DFT results

With HSE06+SOC, we obtain for ZnTe0.4375S0.5625/GaAs, strained to GaAs (110) (remark: this method failed a lab check: barrier for electrons) a CBO (GaAs relative to ZnTe0.4375S0.5625) of -0.376 eV.

Calculations on Ga0.3125Al0.6875As/Ga0.875In0.125As, strained to GaAs (001) with HSE06+SOC yield a CBO (Ga0.875In0.125As relative to Ga0.3125Al0.6875As) of -0.418 eV, a VBO (Ga0.3125Al0.6875As relative to Ga0.875In0.125As) of -0.447 eV, a theoretical band gap Eg of Ga0.3125Al0.6875As of 1.95 eV and a theoretical band gap Eg of Ga0.875In0.125As of 1.09 eV.

Calculations on Al0.9375Ga0.0625N/GaN on Al0.6875Ga0.3125N(10−10) with HSE06+SOC yield a CBO (GaN relative to Al0.9375Ga0.0625N) of -1.09 eV, a theoretical band gap Eg of Al0.9375Ga0.0625N of 5.37 eV and a theoretical band gap Eg of GaN of 3.41 eV.

With a dielectric-dependent hybrid+SOC, we obtain for β-Al0.5In0.25Ga1.25O3/β-Ga1.75In0.25O3, strained to β-Ga1.75In0.25O3 (001) a CBO (β-Ga1.75In0.25O3 relative to β-Al0.5In0.25Ga1.25O3) of -0.324 eV, a theoretical band gap Eg of β-Al0.5In0.25Ga1.25O3 of 4.98 eV and a theoretical band gap Eg of β-Ga1.75In0.25O3 of 4.74 eV.